DFT results

Within DFT (PBEsol), Mn₃FeNi₂ [P4/mmm] (+1.5% equibiaxial strain in (110)) (remark: without LO-TO splitting) is found to have an ω_max(Γ) of 283 cm⁻¹.
Within rMS-RPBEl, YScCu2Ga2 [P-3m1] (at 3 GPa) is found to have a V/N of 17 Å³/atom.
Within DFT (PBEsol), Sc₃Pd₂Ni [P4/mmm] is found to have a density of states within about 0.2 eV of the Fermi energy of 0.621 states/eV per atom.
NaInSnF₆ [P312] was studied in DFT (PBEsol) (remark: without LO-TO splitting), where its ω_max(Γ) equals 518 cm⁻¹.
Pd₂PtSn [P4/mmm] (ε_biax = -4.5% in the (001) plane, all other strains zero) was studied in HISS, where its frequency of the lowest Γ-point optical mode (negative values denote imaginary frequencies) equals 111.1 cm⁻¹.
Within DFT (PBEsol), ZnAl₂SiP₄ [I-42m] is found to have a frequency of the lowest Γ-point optical mode (negative values denote imaginary frequencies) of 112.6 cm⁻¹.
Ca₆ZrSe₈ [Fm-3m] (P = 4 GPa) was studied in hybrid DFT (HSE06), where its computed bandgap energy equals 2.4 eV.
Within DFT (r2SCAN), Ti₂CoIr₂CuGa₂ [P-4m2] is found to have a density of states within about 0.2 eV of the Fermi energy of 0.539 states/eV per atom, a spin polarization around the Fermi energy of 34.34 % and a maximum atom-resolved spin moment of 1.496 Bohr magnetons.
Within DFT (r2SCAN), BaB₂GeO₆ [R-3] (-0.75% strain applied along the [0001] axis) is found to have a strain-induced change in total energy of 0.160 meV/atom and a uniaxial stress (tension positive) of -0.579 GPa.
Within DFT-LDA, K₂CaCl₄ [C2/m] (+2% equibiaxial strain in (010)) is found to have a V/N of 26 Å³/atom.
Rb2AuBi [Cmcm] was studied in DFT (PBEsol), where its K_0 equals 14 GPa.
Within DFT (r2SCAN), Cd₂MgSeTe₂ [Imm2] is found to have a directionally averaged hole effective mass (harmonic mean) of 0.315 m₀.
MnAl [Pm-3m] (-1% biaxial strain in the (111) plane) was studied in DFT (PBEsol), where its total magnetic moment per atom equals 0.9 μ_B/atom.
Within DFT (PBEsol), B4P3Sb [Amm2] (-0.75% uniaxial strain along [001]) is found to have a strain-induced change in total energy of 0.611 meV/atom and a uniaxial stress (tension positive) of -1.923 GPa.
Within HISS, ScNbMoGa [P4mm] (ε_biax = +1% in the (110) plane, all other strains zero) (remark: without LO-TO splitting) is found to have an ω_max(Γ) of 287 cm⁻¹.
TiCr₃N₄ [Pm-3m] was studied in MACE-MPA-0 (machine-learned potential) (remark: not the ground state), where its K_0 equals 215 GPa.
Within DFT (r2SCAN), Ni₅AuSn₆ [R-3] (remark: without LO-TO splitting) is found to have an ω_max(Γ) of 253 cm⁻¹.
Within DFT (r2SCAN), La₃As₂P [P-3m1] (remark: without LO-TO splitting) is found to have an ω_max(Γ) of 252 cm⁻¹.
Within DFT (r2SCAN), BaNiZnBr6 [P312] is found to have a maximum atom-resolved spin moment of 1.564 Bohr magnetons.
MgPd2 [Fd-3m] was studied in MS0, where its formation energy from the elements equals -0.5 eV/atom.
Within DFT (r2SCAN), Cu3NbS3Se [R3m] is found to have a conduction-band effective mass of 1.17 m₀.
Within DFT-LDA, Ge₆SSeTe₄ [P3m1] is found to have a formation energy from the elements of -0.1 eV/atom.
TlNa2CuO2 [I4mm] was studied in DFT-LDA (remark: doubtful: it includes the strain energy of another functional's geometry), where its formation energy from the elements equals -1.1 eV/atom.
Be4Te3O [P-43m] was studied in hybrid DFT (HSE06) (remark: without LO-TO splitting), where its ω_max(Γ) equals 574 cm⁻¹.
PtPd₃ [Cmmm] was studied in PET-OMAD-S (machine-learned potential), where its Voigt–Reuss–Hill shear modulus equals 48.47 GPa, its polycrystalline Young's modulus (Hill) equals 135.6 GPa, its Poisson's ratio from the Hill-averaged bulk and shear moduli equals 0.399, its aggregate compressional wave velocity V_P equals 4.440 km/s, its transverse elastic wave velocity in the polycrystal equals 1.821 km/s and its elastic Debye temperature θ_D equals 251.0 K.
L12 AuNi₃ was studied in DFT (PBEsol), where its density of states within about 0.2 eV of the Fermi energy equals 1.679 states/eV per atom, its average Fermi velocity equals 1.950 10⁵ m/s, its spin polarization around the Fermi energy equals -77.88 %, its Voigt–Reuss–Hill shear modulus equals 82.71 GPa, its polycrystalline Young's modulus (Hill) equals 219.6 GPa and its C11 equals 281.8 GPa.
Within PET-OMAD-S (machine-learned potential), In2PAs [C2/m] is found to have a K_0 of 53 GPa.
Within BEEF-vdW, SnGe5N8 [F-43m] (remark: doubtful) is found to have a directionally averaged hole effective mass (harmonic mean) of 1.010 m₀.
double perovskite Ba₂ScTaO₆ was studied in DFT-LDA, where its V/N equals 13 Å³/atom.
ordered Mg₀.₂₅Cd₀.₂₅Zn₀.₅Te [Amm2] was studied in DFT (r2SCAN), where its conduction-band effective mass equals 0.15 m₀.
Within mBJ, aluminium niobate [I4₁md] (applied [001]–[100] shear of +0.75%) is found to have a computed bandgap energy of 3.2 eV.
Within hybrid DFT (HSE06), CoIrGe2 [Pmc21] (on the lattice of RuIrGe2) is found to have a density of states within about 0.2 eV of the Fermi energy of 0.242 states/eV per atom, a spin polarization around the Fermi energy of 5.40 % and a maximum atom-resolved spin moment of 1.318 Bohr magnetons.